Computed values

According to r2SCAN on HSE06 geometries, osmium incorporated on the zirconium sublattice in monoclinic ZrO2 (charge 0, spin 1, about C1 symmetry, nucleus: Zr with 7 O at 2.05 to 2.26 Å, 3.19 Å from the atom with the most spin) (remark: not checked against measurements) has a ⁹¹Zr quadrupole coupling constant C_Q of -21.6 MHz.

At the DD-PBE0 on HSE06 geometries level, a complex of scandium incorporated on the hafnium sublattice and lanthanum incorporated on the hafnium sublattice in ordered Hf0.5Zr0.5O2 (#7) (polar orthorhombic phase, Hf and Zr in alternate (001) planes, charge -1, spin 1/2, about C1 symmetry, nucleus: Zr with 7 O at 2.02 to 2.29 Å, 2.09 Å from the atom with the most spin) (remark: this charge is never the stable one) shows a ⁹¹Zr quadrupole coupling constant C_Q of -14.0 MHz and a spin-up minus spin-down electron count in the atom's Voronoi cell of -0.013 electrons.